- Ni2PdTe3 (P21/m): r²SCAN+rVV10 D(E_F) 0.64 per eV per atom
- C24H44N2O4 (P-1): r²SCAN+SOC r²SCAN energy gap with spin-orbit interaction 3.45 eV
- BiCrHfO6 (P42nm): HSE06 calculated E_g^dir 2.48 eV, calculated E_g (with SOC) 2.50 eV
- Ca3Mg4Ga4 (Immm): r2SCAN formation energy per atom -0.36 eV/atom
- BaAgZn3 (Fmm2): r2SCAN imaginary part of the dielectric constant due to interband transitions at 3 eV 5.1, imaginary part of the dielectric constant due to interband transitions at 5 eV 3.8
- LaMnRuGe2 (I-4m2): r2SCAN lightness (L*) 75, CIE 1976 a* coordinate -1, CIE 1976 b* coordinate 3, CIE 1976 a,b chroma 4
- AuBi (Cmcm): r2SCAN cell volume per atom 24.3 Å³ per atom
- W2As3 (P21/m): r2SCAN shortest W–As bond length 2.51 Å
- ScRhF6 (R-3): r2SCAN shortest Rh–F bond length 1.97 Å, shortest Sc–F bond length 2.02 Å
- NbRhGe (P-6m2): r2SCAN partial DOS of Nb 4d states at E_F per eV and Nb atom 0.40, partial DOS of Rh 4d states at E_F per eV and Rh atom 0.26, partial DOS of Ge 4s states at E_F per eV and Ge atom 0.019, partial DOS of Ge 4p states at E_F per eV and Ge atom 0.097
- NiAuAs4 (P21/c): r2SCAN density of states at the Fermi energy including spin-orbit interaction 0.45 per eV per atom
- BaLa8Ir4 (C2/m), 193Ir Mössbauer parameters: r2SCAN average Mössbauer isomer shift (IS) referenced to iridium metal 3.70 mm/s